Calculated properties

We ran DFT (PBEsol) on a neutral missing Mg atom (V_Mg) (site 1 of 3) in hexagonal Mg7Sb (space group P-6m2, No. 187) (in the magnesium-rich limit, using a cell of 48 atoms) (remark: doubtful) and found that its ΔEf is 0.90 eV.

When a neutral missing Ca atom (V_Ca) in monoclinic calcium metaniobate (space group C2/m, No. 12) (36-site supercell, all Δμ = 0 relative to the elemental phases) is calculated with MACE-MPA-0 (machine-learned potential), the ΔEf is 8.81 eV.

We ran DFT (PBEsol) on a neutral missing O atom (V_O) in cubic perovskite strontium ferrate(IV) (35-site supercell, all Δμ = 0 relative to the elemental phases) and found that its ΔEf is 1.85 eV.

When a neutral Zn-on-Sn antisite (4-fold site) in Sr2Rh4ZnSn3 (space group P-4m2) (30-atom cell, from the pure elements) is calculated with DFT (r2SCAN), the ΔEf is 0.62 eV.

We ran r²SCAN+SOC on the neutral Se self-interstitial (Se_i) in tetragonal Pd5Se8 (space group I-4m2, No. 119) (in the palladium-rich limit, using a cell of 26 atoms) (remark: doubtful: it includes the strain energy of another functional's geometry) and found that its ΔEf is 1.12 eV.

We ran DFT (r2SCAN) on a neutral missing O atom (V_O) (5-fold site) in orthorhombic gadolinium orthoaluminate (space group Imma, No. 74) (40-site supercell, all Δμ = 0 relative to the elemental phases) and found that its ΔEf is 6.90 eV.

We ran DFT (r2SCAN) on a neutral O vacancy (site 1 of 4) in TiSi3O8 (space group P3) (36-atom cell, from the pure elements) and found that its ΔEf is 5.74 eV.

We ran DFT (PBEsol) on the neutral Ti self-interstitial (Ti_i) in hexagonal ZrTiCSe (space group P63mc, No. 186) (32-site supercell, all Δμ = 0 relative to the elemental phases) and found that its ΔEf is 4.48 eV.

We ran hybrid DFT (HSE06) on a neutral missing Rh atom (V_Rh) in tetragonal ordered Hf1.5Zr0.5Rh (space group P4/mmm, No. 123) (24-site supercell, all Δμ = 0 relative to the elemental phases) (remark: doubtful: it includes the strain energy of another functional's geometry) and found that its ΔEf is 2.87 eV.

We ran r²SCAN+D3(BJ) on a neutral Ga-on-Se antisite (Ga_Se) (site 3 of 3) in hexagonal ordered GaSe0.75S0.25 (space group P-6m2, No. 187) (48-site supercell, all Δμ = 0 relative to the elemental phases) and found that its ΔEf is 3.44 eV.

When a neutral missing Al atom (V_Al) (site 4 of 5) in trigonal InAl5N5As (space group P3m1, No. 156) (36-site supercell, all Δμ = 0 relative to the elemental phases) is calculated with TM (remark: doubtful: it includes the strain energy of another functional's geometry), the ΔEf is 3.48 eV.

When a neutral Te vacancy in CsTe2O6 (space group Fd-3m) (36-atom cell, from the pure elements) is calculated with DFT (r2SCAN) (remark: doubtful), the ΔEf is 8.06 eV.

We ran MS1 on a neutral Pd-on-Al antisite in BaPdZnAl (space group R3m) (32-atom cell, from the pure elements) (remark: doubtful: it includes the strain energy of another functional's geometry) and found that its ΔEf is 0.09 eV.

When a neutral Ge-on-Pt antisite (Ge_Pt) in monoclinic Ca2PtGe2 (space group C2/m, No. 12) (30-site supercell, all Δμ = 0 relative to the elemental phases) is calculated with hybrid DFT (HSE06) (remark: doubtful: it includes the strain energy of another functional's geometry), the ΔEf is 1.74 eV.

We ran optB86b-vdW on a neutral missing Ca atom (V_Ca) in orthorhombic CaSc2SiN4 (space group Cmcm, No. 63) (48-site supercell, all Δμ = 0 relative to the elemental phases) (remark: doubtful: it includes the strain energy of another functional's geometry) and found that its ΔEf is 5.93 eV.

When the neutral Ti self-interstitial (Ti_i) in orthorhombic Ti5Mo3N4 (space group Pmm2, No. 25) (24-site supercell, all Δμ = 0 relative to the elemental phases) is calculated with MACE-MPA-0 (machine-learned potential), the ΔEf is 4.18 eV.

When a neutral missing Au atom (V_Au) (site 3 of 3) in orthorhombic Ca6Au5Cu (space group Cmmm, No. 65) (36-site supercell, all Δμ = 0 relative to the elemental phases) is calculated with DFT (PBEsol), the ΔEf is 1.29 eV.

We ran DFT (r2SCAN) on a neutral interstitial H atom (H_i) in monoclinic RbBeCl3 (space group C2/m, No. 12) (30-site supercell, all Δμ = 0 relative to the elemental phases) and found that its ΔEf is 2.46 eV.

When a neutral P-on-Se antisite (site 1 of 2) in Y8PSe4S3 (space group R-3m) (32-atom cell, from the pure elements) is calculated with PET-OMat-S (machine-learned potential), the ΔEf is 0.20 eV.

When a neutral missing Pt atom (V_Pt) (site 4 of 5) in tetragonal TiPt12Sn3 (space group P4/mmm, No. 123) (32-site supercell, all Δμ = 0 relative to the elemental phases) is calculated with DFT (r2SCAN), the ΔEf is 1.25 eV.

We ran vdW-DF3-opt2 on a neutral Li interstitial in Cd2Hg3ZnSe6 (space group P3m1) (36-atom cell, from the pure elements) (remark: doubtful: it includes the strain energy of another functional's geometry) and found that its ΔEf is -0.88 eV.

When a neutral Ca vacancy in SrCaTe4 (space group P4/nbm) (24-atom cell, from the pure elements) is calculated with MS0, the ΔEf is 4.25 eV.

We ran DFT (r2SCAN) on a neutral Ca interstitial in Ca3Mg4La (space group P4/mmm) (32-atom cell, from the pure elements) and found that its ΔEf is 2.10 eV.

When a neutral missing Sn atom (V_Sn) (13-fold site) in rhombohedral Nb2Ru3Sn2 (space group R3m, No. 160) (28-site supercell, all Δμ = 0 relative to the elemental phases) is calculated with DFT (PBEsol), the ΔEf is 4.43 eV.

We ran DFT (r2SCAN) on a neutral Sc-on-Sb antisite (Sc_Sb) in tetragonal SrScSb (space group P4/nmm, No. 129) (24-site supercell, all Δμ = 0 relative to the elemental phases) and found that its ΔEf is 4.68 eV.

We ran PET-OMat-S (machine-learned potential) on a neutral missing Fe atom (V_Fe) in tetragonal Fe4CoPd2Ni (space group P4/mmm, No. 123) (32-site supercell, all Δμ = 0 relative to the elemental phases) and found that its ΔEf is 1.44 eV.

We ran OFR2 on a neutral Zr vacancy (next to 11 Zr) in YZr11 (space group P6/mmm) (36-atom cell, Zr-rich) (remark: doubtful: it includes the strain energy of another functional's geometry) and found that its ΔEf is 1.33 eV.

We ran vdW-DF-cx on a neutral Al-on-Mo antisite (Al_Mo) in trigonal Mo2Zn9Al3 (space group P-3m1, No. 164) (42-site supercell, all Δμ = 0 relative to the elemental phases) (remark: doubtful: it includes the strain energy of another functional's geometry) and found that its ΔEf is 2.06 eV.

When a neutral missing Zn atom (V_Zn) in tetragonal Ba2Ag3ZnAl4 (space group P-4m2, No. 115) (40-site supercell, all Δμ = 0 relative to the elemental phases) is calculated with MS-PBEl (remark: doubtful: it includes the strain energy of another functional's geometry), the ΔEf is 1.07 eV.

When a neutral missing Ru atom (V_Ru) in tetragonal Ti5Ru4Cu (space group P4/m, No. 83) (30-site supercell, all Δμ = 0 relative to the elemental phases) is calculated with DFT (PBEsol), the ΔEf is 2.63 eV.

When a neutral missing Cu atom (V_Cu) (site 1 of 3) in monoclinic Cu3Zn (space group C2/m, No. 12) (in the zinc-rich limit, using a cell of 32 atoms) is calculated with PET-OMAD-S (machine-learned potential), the ΔEf is 0.88 eV.

When the neutral Se self-interstitial (Se_i) in orthorhombic ordered Hg0.5Zn0.5Se (space group Pmn21, No. 31) (32-site supercell, all Δμ = 0 relative to the elemental phases) is calculated with r²SCAN+rVV10+SOC (remark: doubtful: it includes the strain energy of another functional's geometry), the ΔEf is 1.37 eV.